ZrIrNiSn in R3m (-2.4% uniaxial strain along [11-20]) was studied in PET-MAD-S 1.6 (machine-learned potential), where its strain energy equals -4.520 meV per atom and its uniaxial stress (tension positive) equals -1.450 GPa.

Within PET-MAD-S 1.6 (machine-learned potential), Zr2Al3 in Fdd2 (-3% biaxial strain in the (001) plane, other dimensions held) is found to have a strain energy of 28.99 meV per atom and an avg. in-plane stress (+ = tension) of -8.972 GPa.

Within SevenNet-l3i5 (machine-learned potential), CaLa2CoBi in Imma (+1% biaxial strain in the (001) plane, other dimensions held) is found to have a strain energy of 1.743 meV per atom and an avg. in-plane stress (+ = tension) of 0.870 GPa.

KAlSiO4 in I-4 (-0.5% biaxial strain in the (001) plane) was studied in PET-MAD-S 1.6 (machine-learned potential), where its strain energy equals 0.260 meV per atom and its avg. in-plane stress (+ = tension) equals -0.537 GPa.